DFT results

| crystal | space group | method | distance to the next valence band [eV] |
|---|---|---|---|
| triclinic C9H17NO3 | P-1, No. 2 | r2SCAN+rVV10 | 0.00 |
| triclinic germania | P1, No. 1 | r2SCAN | 0.02 |
| monoclinic B4PoO8 | C2/c, No. 15 | r2SCAN | 0.16 |
| monoclinic PbHBrF2 | P2_1/m, No. 11 | r2SCAN | 0.00 |
| monoclinic PbHfGeO5 | C2/c, No. 15 | r2SCAN | 0.69 |
| orthorhombic AlAsS4 | P222, No. 16 | r2SCAN+rVV10 | 0.37 |
| triclinic C17H15NO3 | P-1, No. 2 | r2SCAN+rVV10 | 0.32 |
| β-lutetium borate | - | r2SCAN | 0.39 |
| beta-BiB3O6 | P21/c | r2SCAN | 0.00 |
| orthorhombic Ca2C3 | Fdd2, No. 43 | r2SCAN | 0.00 |
| C8H6ClNO4 | P-1 | r2SCAN+rVV10 | 0.01 |
| monoclinic C19H13N5O2 | Cc, No. 9 | r2SCAN+rVV10 | 0.00 |
| Na2HoMoO4(PO4) | Ibca | r2SCAN | 0.00 |
| monoclinic Fr2HgTe2 | C2/m, No. 12 | r2SCAN+rVV10 | 0.00 |
| monoclinic C14H8N2 | C2/c, No. 15 | r2SCAN+rVV10 | 0.00 |
| trigonal BaSn(SO4)2 | P-3, No. 147 | r2SCAN | 1.07 |
| rhombohedral Li4TbY3S8 | R-3m, No. 166 | r2SCAN | 0.07 |
| LaY2TaO7 | Cmcm | r2SCAN | 0.12 |
| CsRb2LaCl6 | R3 | r2SCAN+rVV10 | 0.00 |
| trigonal BaZn2P2 | P-3m1, No. 164 | r2SCAN | 0.00 |
| Cs3TbEr2S6 | C2/m | r2SCAN+rVV10 | 0.00 |
| tetragonal K5Cl4F | I4/mmm, No. 139 | r2SCAN+rVV10 | 0.00 |
| tetragonal Zn4TeSe2S | I-42m, No. 121 | r2SCAN | 0.01 |
| AgPdCl3 | C2/m | r2SCAN+rVV10 | 0.02 |